Relaxed structures from a DFT study of Cl substituting for Si at the coincidence interface of tetragonal MoSi2(110) with two sheets of graphene

They can include metastable forms and reference structures, such as a clean host or a free molecule. Learned potentials proposed many of the starting structures, and made any amorphous part.

A periodic cell (ClMo27Si53), relaxed in r2SCAN+rVV10:
81
Lattice="9.5909 0 0 0 9.5909 0 4.7955 4.7955 11.7096" pbc="T T T"
Mo 9.589 3.202 0.008
Mo 9.589 6.393 0.008
Mo 3.198 9.592 0.008
Mo 6.389 9.592 0.008
Mo 9.59 9.592 0.016
Si 4.794 1.596 1.295
Si 1.675 1.678 1.264
Si 7.913 1.678 1.264
Si 1.593 4.797 1.295
Si 4.794 4.797 1.283
Si 7.995 4.797 1.295
Si 1.676 7.915 1.263
Si 7.912 7.915 1.263
Si 4.794 7.998 1.295
Cl 9.589 9.588 2.466
Si 3.21 3.213 2.625
Si 6.378 3.213 2.625
Si 9.589 3.196 2.628
Si 3.21 6.381 2.625
Si 6.378 6.381 2.625
Si 9.589 6.396 2.628
Si 3.194 9.593 2.628
Si 6.394 9.593 2.628
Mo 1.623 1.627 3.922
Mo 4.794 1.601 3.909
Mo 7.964 1.627 3.922
Mo 4.794 4.797 3.911
Mo 7.99 4.798 3.909
Mo 11.188 4.797 3.909
Mo 1.622 7.969 3.92
Mo 4.794 7.994 3.909
Mo 7.966 7.969 3.92
Si 3.187 3.19 5.2
Si 6.401 3.19 5.2
Si 9.589 3.201 5.203
Si 3.187 6.404 5.2
Si 6.401 6.404 5.2
Si 9.589 6.393 5.202
Si 3.198 9.593 5.202
Si 6.39 9.593 5.203
Si 9.589 9.594 5.247
Si 4.794 4.797 6.523
Si 7.986 4.797 6.524
Si 11.193 4.797 6.524
Si 4.794 7.989 6.524
Si 7.986 7.989 6.522
Si 11.193 7.989 6.521
Si 4.794 11.196 6.524
Si 7.985 11.197 6.522
Si 11.193 11.196 6.522
Mo 6.389 3.201 7.815
Mo 9.589 3.205 7.817
Mo 12.789 3.201 7.815
Mo 6.39 6.393 7.815
Mo 9.589 6.389 7.816
Mo 12.789 6.393 7.815
Mo 3.202 9.593 7.816
Mo 6.386 9.592 7.816
Mo 9.589 9.593 7.804
Si 4.794 4.797 9.106
Si 7.992 4.797 9.097
Si 11.186 4.797 9.098
Si 4.794 7.996 9.098
Si 7.987 7.991 9.09
Si 11.191 7.991 9.09
Si 4.794 11.189 9.097
Si 7.987 11.194 9.091
Si 11.191 11.195 9.09
Si 6.384 6.387 10.424
Si 9.589 6.399 10.42
Si 12.795 6.387 10.424
Si 6.397 9.592 10.42
Si 9.589 9.592 10.407
Si 12.782 9.592 10.42
Si 6.384 12.798 10.424
Si 9.589 12.785 10.42
Si 12.794 12.798 10.424
Mo 8 8.003 11.702
Mo 11.178 8.004 11.701
Mo 8.001 11.181 11.701
Mo 11.178 11.181 11.701

A periodic cell (C52ClMo24Si47), relaxed in r2SCAN+rVV10 with the first 38 atoms held:
124
Lattice="9.0194 0 0 4.4882 7.8234 0 0.1431 -0.2157 21.3268" pbc="T T T"
C 0.229 -0.022 15.705
C 7.858 0.377 15.692
C 2.656 0.578 15.69
C 1.267 0.98 15.689
C 5.082 1.182 15.696
C 3.694 1.58 15.695
C 7.508 1.781 15.691
C 6.119 2.185 15.692
C 9.935 2.381 15.688
C 8.547 2.784 15.687
C 3.344 2.985 15.715
C 10.973 3.387 15.701
C 5.771 3.59 15.687
C 4.384 3.991 15.701
C 8.198 4.189 15.678
C 6.811 4.592 15.677
C 10.623 4.79 15.678
C 9.237 5.19 15.684
C 4.03 5.392 15.701
C 11.661 5.792 15.689
C 6.461 5.994 15.694
C 5.07 6.396 15.718
C 8.884 6.595 15.711
C 7.495 6.999 15.694
C 11.312 7.197 15.695
C 9.923 7.601 15.713
Si 2.821 0.325 19.046
Si 11.767 5.507 19.044
Si 7.336 0.313 19.058
Si 5.017 1.593 19.059
Si 9.534 1.587 19.059
Mo 2.789 2.919 19.106
Mo 7.305 2.905 19.115
Si 5.071 4.234 19.056
Si 9.578 4.234 19.067
Si 7.263 5.503 19.064
Mo 5.035 6.819 19.105
Mo 9.533 6.828 19.109
Si 2.658 0.53 2.214
Si 7.168 0.528 2.216
Si 4.897 1.826 2.216
Si 9.409 1.826 2.218
Mo 2.645 3.133 2.206
Mo 7.155 3.135 2.209
Si 4.902 4.439 2.216
Si 9.415 4.441 2.219
Si 7.14 5.736 2.218
Si 11.651 5.736 2.22
Mo 4.89 7.042 2.21
Mo 9.399 7.045 2.207
Mo 3.783 1.174 4.451
Mo 8.282 1.181 4.45
Si 1.532 2.492 4.486
Si 6.035 2.485 4.473
Si 3.758 3.784 4.459
Si 8.277 3.784 4.458
Mo 6.018 5.083 4.467
Mo 10.527 5.098 4.457
Si 3.762 6.394 4.475
Si 8.282 6.398 4.469
Si 6.006 7.694 4.455
Si 10.515 7.692 4.466
Si 2.663 0.532 6.719
Si 7.183 0.509 6.72
Si 4.855 1.849 6.734
Si 9.414 1.822 6.718
Mo 2.618 3.12 6.657
Mo 7.159 3.127 6.703
Si 7.131 5.733 6.725
Mo 4.889 7.053 6.674
Mo 9.399 7.05 6.697
Si 9.421 4.448 6.758
Si 4.886 4.461 6.76
Si 11.653 5.702 6.791
Si 6.239 2.256 8.816
Mo 3.785 1.147 8.889
Mo 8.369 1.154 8.875
Si 10.559 2.531 8.902
Mo 6.028 5.12 8.888
Mo 10.478 5.136 8.946
Si 8.27 6.386 8.91
Si 6.04 7.654 8.883
Si 8.284 3.745 9.005
Si 12.786 6.412 8.976
Si 10.531 7.646 8.98
Cl 4.628 3.276 9.901
C 8.914 1.234 12.428
C 9.952 2.238 12.445
C 9.599 3.639 12.438
C 10.641 4.642 12.424
C 7.862 5.446 12.448
C 10.288 6.049 12.42
C 8.898 6.449 12.438
C 11.327 7.052 12.445
C 6.121 7.252 12.445
C 4.733 7.652 12.441
C 4.06 0.03 12.46
C 2.67 0.432 12.454
C 6.487 0.631 12.475
C 5.098 1.034 12.51
C 7.523 1.635 12.467
C 2.322 1.838 12.478
C 3.359 2.837 12.548
C 7.173 3.039 12.503
C 8.211 4.041 12.457
C 3.011 4.24 12.492
C 5.436 4.842 12.511
C 4.047 5.244 12.492
C 6.473 5.848 12.456
C 12.715 6.649 12.452
C 4.749 2.433 12.586
C 5.788 3.438 12.568
Mo 3.92 0.961 21.302
Mo 8.431 0.956 21.304
Si 1.678 2.272 21.268
Si 6.189 2.27 21.271
Si 3.9 3.559 21.27
Si 8.41 3.557 21.274
Mo 6.165 4.87 21.305
Mo 10.676 4.871 21.303
Si 3.921 6.182 21.267
Si 8.43 6.184 21.271
Si 6.143 7.469 21.268
Si 10.652 7.469 21.27

A periodic cell (C52ClMo24Si47), relaxed in r2SCAN+rVV10 with the first 38 atoms held:
124
Lattice="9.0194 0 0 4.4882 7.8234 0 0.1431 -0.2157 21.3268" pbc="T T T"
C 0.229 -0.022 15.705
C 7.858 0.377 15.692
C 2.656 0.578 15.69
C 1.267 0.98 15.689
C 5.082 1.182 15.696
C 3.694 1.58 15.695
C 7.508 1.781 15.691
C 6.119 2.185 15.692
C 9.935 2.381 15.688
C 8.547 2.784 15.687
C 3.344 2.985 15.715
C 10.973 3.387 15.701
C 5.771 3.59 15.687
C 4.384 3.991 15.701
C 8.198 4.189 15.678
C 6.811 4.592 15.677
C 10.623 4.79 15.678
C 9.237 5.19 15.684
C 4.03 5.392 15.701
C 11.661 5.792 15.689
C 6.461 5.994 15.694
C 5.07 6.396 15.718
C 8.884 6.595 15.711
C 7.495 6.999 15.694
C 11.312 7.197 15.695
C 9.923 7.601 15.713
Si 2.821 0.325 19.046
Si 11.767 5.507 19.044
Si 7.336 0.313 19.058
Si 5.017 1.593 19.059
Si 9.534 1.587 19.059
Mo 2.789 2.919 19.106
Mo 7.305 2.905 19.115
Si 5.071 4.234 19.056
Si 9.578 4.234 19.067
Si 7.263 5.503 19.064
Mo 5.035 6.819 19.105
Mo 9.533 6.828 19.109
Si 2.657 0.524 2.224
Si 7.166 0.523 2.222
Si 4.895 1.82 2.224
Si 9.406 1.82 2.222
Mo 2.642 3.127 2.212
Mo 7.154 3.127 2.215
Si 4.898 4.434 2.219
Si 9.412 4.436 2.225
Si 7.14 5.732 2.222
Si 11.649 5.732 2.225
Mo 4.887 7.041 2.215
Mo 9.396 7.04 2.208
Mo 3.771 1.183 4.46
Mo 8.278 1.169 4.473
Si 1.524 2.48 4.482
Si 6.027 2.477 4.482
Si 3.758 3.774 4.475
Si 8.273 3.774 4.476
Mo 6.013 5.08 4.454
Mo 10.537 5.075 4.46
Si 3.762 6.387 4.481
Si 8.282 6.394 4.484
Si 6.004 7.69 4.474
Si 10.512 7.686 4.463
Mo 9.355 7.014 6.644
Si 7.167 0.524 6.744
Mo 2.64 3.127 6.712
Mo 7.151 3.131 6.701
Si 4.893 4.434 6.733
Si 7.124 5.724 6.695
Mo 4.887 7.039 6.699
Si 2.667 0.53 6.75
Si 4.908 1.789 6.783
Si 9.393 1.815 6.762
Si 9.421 4.442 6.755
Si 11.628 5.76 6.788
Mo 3.791 1.17 8.915
Mo 8.276 1.173 8.92
Mo 6.043 5.105 8.862
Mo 10.545 5.095 8.926
Si 8.21 6.345 8.853
Si 5.992 7.699 8.945
Si 10.555 2.489 8.956
Si 6.058 2.619 9.022
Si 3.76 3.772 8.95
Si 8.272 3.77 8.962
Si 3.889 6.346 9.032
Cl 10.467 7.686 9.716
C 0.325 -0.065 12.431
C 2.751 0.538 12.425
C 8.993 1.339 12.417
C 2.401 1.944 12.421
C 10.032 2.344 12.41
C 3.441 2.946 12.438
C 7.253 3.146 12.447
C 5.867 3.546 12.444
C 9.679 3.747 12.413
C 8.29 4.148 12.427
C 3.09 4.348 12.431
C 10.719 4.751 12.423
C 5.514 4.95 12.411
C 4.125 5.352 12.436
C 7.942 5.553 12.428
C 6.554 5.955 12.409
C 6.2 7.359 12.418
C 4.141 0.137 12.461
C 6.566 0.738 12.509
C 5.179 1.14 12.492
C 7.601 1.741 12.454
C 4.829 2.543 12.461
C 10.368 6.156 12.474
C 8.979 6.555 12.46
C 12.793 6.755 12.458
C 11.406 7.157 12.507
Mo 3.919 0.958 21.304
Mo 8.431 0.954 21.306
Si 1.677 2.269 21.272
Si 6.187 2.268 21.274
Si 3.898 3.556 21.272
Si 8.408 3.555 21.277
Mo 6.163 4.867 21.306
Mo 10.675 4.869 21.305
Si 3.921 6.18 21.27
Si 8.429 6.182 21.273
Si 6.143 7.466 21.272
Si 10.651 7.467 21.273

A periodic cell (C52ClMo24Si47), relaxed in r2SCAN+rVV10 with the first 38 atoms held:
124
Lattice="9.0194 0 0 4.4882 7.8234 0 0.1431 -0.2157 21.3268" pbc="T T T"
C 0.229 -0.022 15.705
C 7.858 0.377 15.692
C 2.656 0.578 15.69
C 1.267 0.98 15.689
C 5.082 1.182 15.696
C 3.694 1.58 15.695
C 7.508 1.781 15.691
C 6.119 2.185 15.692
C 9.935 2.381 15.688
C 8.547 2.784 15.687
C 3.344 2.985 15.715
C 10.973 3.387 15.701
C 5.771 3.59 15.687
C 4.384 3.991 15.701
C 8.198 4.189 15.678
C 6.811 4.592 15.677
C 10.623 4.79 15.678
C 9.237 5.19 15.684
C 4.03 5.392 15.701
C 11.661 5.792 15.689
C 6.461 5.994 15.694
C 5.07 6.396 15.718
C 8.884 6.595 15.711
C 7.495 6.999 15.694
C 11.312 7.197 15.695
C 9.923 7.601 15.713
Si 2.821 0.325 19.046
Si 11.767 5.507 19.044
Si 7.336 0.313 19.058
Si 5.017 1.593 19.059
Si 9.534 1.587 19.059
Mo 2.789 2.919 19.106
Mo 7.305 2.905 19.115
Si 5.071 4.234 19.056
Si 9.578 4.234 19.067
Si 7.263 5.503 19.064
Mo 5.035 6.819 19.105
Mo 9.533 6.828 19.109
Si 2.659 0.521 2.219
Si 7.172 0.522 2.224
Si 4.901 1.819 2.221
Si 9.41 1.818 2.224
Mo 2.648 3.128 2.215
Mo 7.157 3.126 2.209
Si 4.907 4.434 2.226
Si 9.416 4.434 2.223
Si 7.144 5.73 2.226
Si 11.655 5.731 2.221
Mo 4.892 7.037 2.212
Mo 9.403 7.037 2.215
Mo 3.776 1.166 4.454
Mo 8.299 1.161 4.46
Si 1.526 2.473 4.48
Si 6.045 2.48 4.485
Si 3.769 3.775 4.475
Si 8.274 3.772 4.463
Mo 6.022 5.092 4.463
Mo 10.531 5.077 4.473
Si 3.775 6.389 4.482
Si 8.278 6.386 4.482
Si 6.009 7.683 4.476
Si 10.525 7.683 4.473
Mo 7.119 3.103 6.647
Si 2.662 0.513 6.733
Si 7.187 0.527 6.75
Si 4.894 1.808 6.697
Mo 2.654 3.12 6.702
Si 9.418 4.435 6.738
Mo 4.892 7.037 6.715
Mo 9.407 7.036 6.696
Si 9.394 1.846 6.779
Si 4.92 4.439 6.758
Si 7.159 5.695 6.796
Si 11.648 5.721 6.762
Mo 3.833 1.168 8.858
Mo 8.314 1.198 8.916
Si 5.987 2.438 8.861
Mo 6.021 5.098 8.941
Mo 10.526 5.063 8.918
Si 10.541 7.661 8.942
Si 1.687 2.408 9.017
Si 3.763 3.773 8.956
Si 3.785 6.395 8.961
Si 8.313 6.504 9.019
Si 6.018 7.679 8.955
Cl 8.344 3.699 9.713
C 0.2 -0.039 12.425
C 4.014 0.161 12.426
C 2.625 0.565 12.427
C 6.441 0.763 12.432
C 5.053 1.165 12.428
C 8.869 1.366 12.439
C 7.478 1.768 12.449
C 2.275 1.97 12.443
C 4.702 2.569 12.434
C 3.315 2.971 12.44
C 5.742 3.57 12.439
C 2.964 4.374 12.427
C 10.592 4.774 12.443
C 5.389 4.976 12.409
C 4 5.379 12.415
C 6.43 5.98 12.422
C 10.241 6.181 12.437
C 12.669 6.781 12.421
C 11.279 7.184 12.428
C 6.076 7.385 12.423
C 9.907 2.371 12.464
C 7.128 3.171 12.487
C 9.555 3.773 12.498
C 8.167 4.174 12.52
C 7.818 5.577 12.472
C 8.853 6.581 12.451
Mo 3.921 0.957 21.304
Mo 8.433 0.953 21.305
Si 1.68 2.268 21.273
Si 6.189 2.266 21.273
Si 3.901 3.555 21.273
Si 8.411 3.554 21.276
Mo 6.167 4.866 21.307
Mo 10.678 4.868 21.305
Si 3.923 6.179 21.27
Si 8.432 6.181 21.274
Si 6.145 7.465 21.271
Si 10.654 7.466 21.273

A periodic cell (C52ClMo24Si47), relaxed in r2SCAN+rVV10 with the first 38 atoms held:
124
Lattice="9.0194 0 0 4.4882 7.8234 0 0.1431 -0.2157 21.3268" pbc="T T T"
C 0.229 -0.022 15.705
C 7.858 0.377 15.692
C 2.656 0.578 15.69
C 1.267 0.98 15.689
C 5.082 1.182 15.696
C 3.694 1.58 15.695
C 7.508 1.781 15.691
C 6.119 2.185 15.692
C 9.935 2.381 15.688
C 8.547 2.784 15.687
C 3.344 2.985 15.715
C 10.973 3.387 15.701
C 5.771 3.59 15.687
C 4.384 3.991 15.701
C 8.198 4.189 15.678
C 6.811 4.592 15.677
C 10.623 4.79 15.678
C 9.237 5.19 15.684
C 4.03 5.392 15.701
C 11.661 5.792 15.689
C 6.461 5.994 15.694
C 5.07 6.396 15.718
C 8.884 6.595 15.711
C 7.495 6.999 15.694
C 11.312 7.197 15.695
C 9.923 7.601 15.713
Si 2.821 0.325 19.046
Si 11.767 5.507 19.044
Si 7.336 0.313 19.058
Si 5.017 1.593 19.059
Si 9.534 1.587 19.059
Mo 2.789 2.919 19.106
Mo 7.305 2.905 19.115
Si 5.071 4.234 19.056
Si 9.578 4.234 19.067
Si 7.263 5.503 19.064
Mo 5.035 6.819 19.105
Mo 9.533 6.828 19.109
Si 2.658 0.528 2.217
Si 7.166 0.527 2.216
Si 4.896 1.825 2.215
Si 9.405 1.824 2.214
Mo 2.645 3.131 2.21
Mo 7.154 3.131 2.207
Si 4.902 4.439 2.221
Si 9.41 4.438 2.219
Si 7.138 5.734 2.219
Si 11.65 5.736 2.217
Mo 4.888 7.043 2.208
Mo 9.395 7.045 2.208
Mo 3.784 1.177 4.466
Mo 8.287 1.17 4.451
Si 1.525 2.486 4.455
Si 6.035 2.49 4.46
Si 3.769 3.786 4.475
Si 8.264 3.779 4.487
Mo 6.016 5.096 4.458
Mo 10.531 5.095 4.451
Si 3.772 6.398 4.466
Si 8.276 6.394 4.458
Si 6.005 7.691 4.469
Si 10.517 7.693 4.472
Si 2.668 0.535 6.726
Si 7.169 0.577 6.732
Si 9.402 1.823 6.718
Mo 2.638 3.137 6.674
Mo 7.18 3.151 6.659
Si 9.412 4.433 6.721
Si 11.663 5.715 6.722
Mo 4.885 7.047 6.697
Mo 9.403 7.039 6.702
Si 4.888 1.849 6.763
Si 4.934 4.421 6.787
Si 7.133 5.733 6.756
Si 10.629 7.402 8.812
Mo 3.745 1.187 8.889
Mo 8.308 1.157 8.887
Si 1.54 2.441 8.884
Si 8.23 3.784 8.915
Mo 10.518 5.008 8.877
Mo 6.014 5.16 8.944
Si 6.021 7.699 8.911
Si 3.756 3.796 8.963
Si 3.814 6.365 8.992
Si 8.313 6.361 8.993
Cl 6.045 1.484 9.9
C 9.974 2.249 12.448
C 9.622 3.651 12.439
C 3.032 4.253 12.446
C 10.661 4.655 12.43
C 5.456 4.852 12.421
C 4.066 5.256 12.443
C 7.886 5.456 12.439
C 6.496 5.859 12.413
C 6.143 7.264 12.434
C 4.082 0.041 12.502
C 2.693 0.443 12.457
C 8.935 1.244 12.466
C 7.546 1.644 12.535
C 2.342 1.848 12.457
C 4.768 2.446 12.535
C 3.383 2.849 12.478
C 7.196 3.048 12.498
C 5.808 3.447 12.488
C 8.234 4.051 12.45
C 10.309 6.06 12.47
C 8.921 6.458 12.476
C 12.736 6.66 12.465
C 11.348 7.062 12.512
C 4.756 7.663 12.455
C 6.509 0.64 12.581
C 5.118 1.042 12.579
Mo 3.919 0.961 21.302
Mo 8.431 0.956 21.303
Si 1.678 2.271 21.27
Si 6.187 2.269 21.272
Si 3.899 3.559 21.269
Si 8.409 3.557 21.272
Mo 6.165 4.869 21.305
Mo 10.676 4.87 21.303
Si 3.921 6.182 21.268
Si 8.429 6.184 21.273
Si 6.143 7.468 21.268
Si 10.651 7.468 21.269

A periodic cell (C52ClMo24Si47), relaxed in r2SCAN+rVV10 with the first 38 atoms held:
124
Lattice="9.0194 0 0 4.4882 7.8234 0 0.1431 -0.2157 21.3268" pbc="T T T"
C 0.229 -0.022 15.705
C 7.858 0.377 15.692
C 2.656 0.578 15.69
C 1.267 0.98 15.689
C 5.082 1.182 15.696
C 3.694 1.58 15.695
C 7.508 1.781 15.691
C 6.119 2.185 15.692
C 9.935 2.381 15.688
C 8.547 2.784 15.687
C 3.344 2.985 15.715
C 10.973 3.387 15.701
C 5.771 3.59 15.687
C 4.384 3.991 15.701
C 8.198 4.189 15.678
C 6.811 4.592 15.677
C 10.623 4.79 15.678
C 9.237 5.19 15.684
C 4.03 5.392 15.701
C 11.661 5.792 15.689
C 6.461 5.994 15.694
C 5.07 6.396 15.718
C 8.884 6.595 15.711
C 7.495 6.999 15.694
C 11.312 7.197 15.695
C 9.923 7.601 15.713
Si 2.821 0.325 19.046
Si 11.767 5.507 19.044
Si 7.336 0.313 19.058
Si 5.017 1.593 19.059
Si 9.534 1.587 19.059
Mo 2.789 2.919 19.106
Mo 7.305 2.905 19.115
Si 5.071 4.234 19.056
Si 9.578 4.234 19.067
Si 7.263 5.503 19.064
Mo 5.035 6.819 19.105
Mo 9.533 6.828 19.109
Si 2.655 0.523 2.22
Si 7.167 0.523 2.224
Si 4.897 1.822 2.219
Si 9.404 1.818 2.225
Mo 2.641 3.129 2.215
Mo 7.153 3.128 2.212
Si 4.9 4.435 2.225
Si 9.41 4.435 2.222
Si 7.138 5.731 2.226
Si 11.649 5.732 2.222
Mo 4.888 7.039 2.209
Mo 9.396 7.038 2.214
Mo 3.78 1.175 4.453
Mo 8.276 1.18 4.461
Si 1.52 2.481 4.474
Si 6.035 2.481 4.476
Si 3.767 3.777 4.481
Si 8.27 3.775 4.483
Mo 6.022 5.072 4.462
Mo 10.534 5.086 4.474
Si 3.771 6.393 4.463
Si 8.277 6.388 4.474
Si 5.999 7.684 4.484
Si 10.519 7.691 4.481
Mo 4.924 7.063 6.645
Si 2.664 0.529 6.695
Si 4.897 1.822 6.733
Mo 2.64 3.124 6.7
Mo 7.151 3.128 6.716
Si 11.645 5.73 6.74
Mo 9.393 7.039 6.699
Si 7.184 0.495 6.787
Si 9.389 1.813 6.755
Si 9.417 4.44 6.763
Si 4.882 4.466 6.787
Si 7.123 5.724 6.753
Mo 3.737 1.146 8.856
Mo 8.266 1.163 8.929
Mo 5.995 5.076 8.927
Mo 10.542 5.091 8.92
Si 8.284 6.374 8.947
Si 6.063 7.723 8.857
Si 5.89 -0.083 9.015
Si 6.028 2.481 8.954
Si 10.533 2.497 8.951
Si 3.738 3.629 9.027
Si 8.254 3.77 8.962
Cl 12.764 6.396 9.708
C 4.083 0.121 12.423
C 2.694 0.524 12.421
C 6.51 0.722 12.45
C 5.122 1.125 12.435
C 8.938 1.324 12.421
C 7.547 1.727 12.428
C 2.345 1.929 12.425
C 9.977 2.33 12.416
C 4.772 2.528 12.443
C 3.385 2.932 12.445
C 7.198 3.131 12.433
C 5.81 3.531 12.441
C 9.624 3.732 12.413
C 8.236 4.133 12.421
C 10.664 4.736 12.426
C 5.457 4.936 12.45
C 7.886 5.538 12.421
C 6.497 5.94 12.43
C 10.312 6.142 12.44
C 8.922 6.541 12.428
C 6.144 7.344 12.44
C 0.268 -0.081 12.473
C 3.035 4.335 12.462
C 4.07 5.338 12.506
C 12.738 6.742 12.524
C 11.35 7.144 12.485
Mo 3.919 0.959 21.304
Mo 8.431 0.953 21.306
Si 1.677 2.269 21.273
Si 6.188 2.268 21.274
Si 3.898 3.556 21.272
Si 8.408 3.554 21.276
Mo 6.164 4.867 21.307
Mo 10.674 4.868 21.305
Si 3.92 6.179 21.271
Si 8.429 6.182 21.275
Si 6.143 7.466 21.269
Si 10.651 7.466 21.273

A periodic cell (C52ClMo24Si47), relaxed in r2SCAN+rVV10 with the first 38 atoms held:
124
Lattice="9.0194 0 0 4.4882 7.8234 0 0.1431 -0.2157 21.3268" pbc="T T T"
C 0.229 -0.022 15.705
C 7.858 0.377 15.692
C 2.656 0.578 15.69
C 1.267 0.98 15.689
C 5.082 1.182 15.696
C 3.694 1.58 15.695
C 7.508 1.781 15.691
C 6.119 2.185 15.692
C 9.935 2.381 15.688
C 8.547 2.784 15.687
C 3.344 2.985 15.715
C 10.973 3.387 15.701
C 5.771 3.59 15.687
C 4.384 3.991 15.701
C 8.198 4.189 15.678
C 6.811 4.592 15.677
C 10.623 4.79 15.678
C 9.237 5.19 15.684
C 4.03 5.392 15.701
C 11.661 5.792 15.689
C 6.461 5.994 15.694
C 5.07 6.396 15.718
C 8.884 6.595 15.711
C 7.495 6.999 15.694
C 11.312 7.197 15.695
C 9.923 7.601 15.713
Si 2.821 0.325 19.046
Si 11.767 5.507 19.044
Si 7.336 0.313 19.058
Si 5.017 1.593 19.059
Si 9.534 1.587 19.059
Mo 2.789 2.919 19.106
Mo 7.305 2.905 19.115
Si 5.071 4.234 19.056
Si 9.578 4.234 19.067
Si 7.263 5.503 19.064
Mo 5.035 6.819 19.105
Mo 9.533 6.828 19.109
Si 2.663 0.526 2.204
Si 7.168 0.523 2.223
Si 4.896 1.819 2.238
Si 9.406 1.822 2.228
Mo 2.643 3.133 2.226
Mo 7.16 3.13 2.229
Si 4.902 4.434 2.224
Si 9.416 4.437 2.227
Si 7.143 5.729 2.228
Si 11.649 5.73 2.231
Mo 4.885 7.036 2.221
Mo 9.402 7.035 2.225
Mo 3.799 1.183 4.435
Si 5.985 7.674 4.388
Mo 8.292 1.167 4.493
Si 1.526 2.478 4.487
Si 6.038 2.48 4.47
Si 3.765 3.774 4.478
Si 8.274 3.776 4.48
Mo 6.02 5.09 4.494
Mo 10.532 5.083 4.492
Si 3.77 6.391 4.514
Si 8.279 6.391 4.487
Si 10.518 7.689 4.478
Si 4.953 1.852 6.734
Mo 2.633 3.113 6.734
Mo 7.14 3.119 6.723
Mo 9.38 7.033 6.735
Si 7.173 0.501 6.775
Si 9.312 1.885 6.784
Si 9.424 4.441 6.78
Si 4.883 4.452 6.774
Si 7.148 5.617 6.785
Si 11.645 5.727 6.773
Mo 4.892 7.044 6.751
Cl 2.604 0.489 6.857
Mo 3.751 1.141 8.82
Mo 8.272 1.171 8.922
Mo 5.994 5.08 8.919
Mo 10.534 5.077 8.928
Si 6.033 2.479 9
Si 3.736 3.727 9.033
Si 8.223 3.756 9.032
Si 12.769 6.388 9.012
Si 10.472 7.679 9.034
Si 10.557 2.502 9.063
Si 8.306 6.376 9.062
Si 5.865 7.609 9.238
C 0.228 -0.092 12.418
C 4.044 0.109 12.418
C 2.655 0.512 12.419
C 6.47 0.709 12.415
C 5.082 1.112 12.419
C 8.898 1.312 12.4
C 7.508 1.714 12.405
C 2.306 1.917 12.417
C 9.937 2.317 12.405
C 4.733 2.515 12.42
C 3.345 2.918 12.419
C 7.159 3.118 12.416
C 5.772 3.517 12.411
C 9.584 3.719 12.396
C 8.196 4.119 12.406
C 2.995 4.321 12.402
C 10.624 4.723 12.385
C 5.42 4.922 12.394
C 4.031 5.326 12.405
C 7.846 5.525 12.409
C 6.458 5.927 12.403
C 10.271 6.128 12.399
C 8.882 6.528 12.415
C 12.698 6.728 12.413
C 11.309 7.131 12.414
C 6.105 7.332 12.416
Mo 3.921 0.958 21.313
Mo 8.431 0.953 21.314
Si 1.679 2.269 21.271
Si 6.19 2.268 21.274
Si 3.899 3.555 21.273
Si 8.409 3.554 21.275
Mo 6.164 4.866 21.316
Mo 10.675 4.867 21.313
Si 3.92 6.178 21.262
Si 8.431 6.181 21.273
Si 6.142 7.465 21.267
Si 10.651 7.466 21.273
